DFT results

formula; system; theory; remark; shortest bond length from Hg to the ligand's ring N [Å]; longest bond length from Hg to the ligand's ring N [Å]; min. Hg–water bond length [angstrom]; longest Hg–O(H2O) bond [angstrom]
[Hg(C2H3N3)2(H2O)3]²⁺ dissolved in water; "distorted square pyramidal, singlet, ligand bound by 2 ring N, protonated at ring N ×2; ligand, in any protonation state: 1,2,4-triazole"; B3LYP-D4/C-PCM with no outer waters; a structure keeps a stray imaginary mode; 2.091; 2.102; 2.596; 2.789